First-principles data

When GaLaSe2 (Cm) (300 K) is calculated with r²SCAN+rVV10, the cubic forces at classical thermal displacements percent of harmonic is 19, the four phonon percent of heat carrying phonons scattering is 6 and the tunnelling percent of conductivity is 5. We ran r²SCAN+rVV10 on Hg3Se2Cl2 (I2_13) (300 K) and found that its cubic forces at classical thermal displacements percent of harmonic is 22, its four phonon percent of heat carrying phonons scattering is 29 and its tunnelling percent of conductivity is 20. We ran r²SCAN+rVV10 on Ca4P2Te (I-42d) (600 K) and found that its cubic forces at classical thermal displacements percent of harmonic is 24, its four phonon percent of heat carrying phonons scattering is 12 and its tunnelling percent of conductivity is 31. When half-Heusler yttrium palladium bismuthide (F-43m) (300 K) is calculated with r2SCAN, the cubic forces at classical thermal displacements percent of harmonic is 17, the four phonon percent of heat carrying phonons scattering is 6 and the tunnelling percent of conductivity is 1. We ran r2SCAN on Sc4YLa3O12 (Pm) (600 K) and found that its cubic forces at classical thermal displacements percent of harmonic is 19, its four phonon percent of heat carrying phonons scattering is 17 and its tunnelling percent of conductivity is 33. We ran r2SCAN on Zn2CuF8 (C2/m) (300 K) and found that its cubic forces at classical thermal displacements percent of harmonic is 21, its four phonon percent of heat carrying phonons scattering is 23 and its tunnelling percent of conductivity is 19. When NbO (Pm-3m) (at 300 K) is calculated with r2SCAN, the cubic forces at classical thermal displacements percent of harmonic is 14, the four phonon percent of heat carrying phonons scattering is 17 and the tunnelling percent of conductivity is 1. When V2CoBaO8 (P-3) (300 K) is calculated with r²SCAN+U, the cubic forces at classical thermal displacements percent of harmonic is 15, the four phonon percent of heat carrying phonons scattering is 8 and the tunnelling percent of conductivity is 11. We ran r2SCAN on Cu6GeMoS8 (P6_3mc) (300 K) and found that its cubic forces at classical thermal displacements percent of harmonic is 20, its four phonon percent of heat carrying phonons scattering is 12 and its tunnelling percent of conductivity is 2. We ran r2SCAN on BeZnO2 (I-42d) (600 K) and found that its cubic forces at classical thermal displacements percent of harmonic is 22, its four phonon percent of heat carrying phonons scattering is 9 and its tunnelling percent of conductivity is 5. We ran r2SCAN on Ga4SrO7 (C2/c) (300 K) and found that its cubic forces at classical thermal displacements percent of harmonic is 17, its four phonon percent of heat carrying phonons scattering is 12 and its tunnelling percent of conductivity is 9. When La5B4N9 (Pbcm) (at 300 K) is calculated with r2SCAN, the cubic forces at classical thermal displacements percent of harmonic is 13, the four phonon percent of heat carrying phonons scattering is 11 and the tunnelling percent of conductivity is 20. We ran r²SCAN+rVV10 on NdKS2 (R-3m) (600 K) and found that its cubic forces at classical thermal displacements percent of harmonic is 29, its four phonon percent of heat carrying phonons scattering is 14 and its tunnelling percent of conductivity is 5. When Cd2Br3F (C2/m) (300 K) is calculated with r²SCAN+rVV10, the cubic forces at classical thermal displacements percent of harmonic is 26, the four phonon percent of heat carrying phonons scattering is 14 and the tunnelling percent of conductivity is 9. When BeCN2 (I-4m2) (600 K) is calculated with r2SCAN, the cubic forces at classical thermal displacements percent of harmonic is 19, the four phonon percent of heat carrying phonons scattering is 24 and the tunnelling percent of conductivity is 2. When RhNb3 (Pm-3n) (600 K) is calculated with r2SCAN, the cubic forces at classical thermal displacements percent of harmonic is 15, the four phonon percent of heat carrying phonons scattering is 13 and the tunnelling percent of conductivity is 2.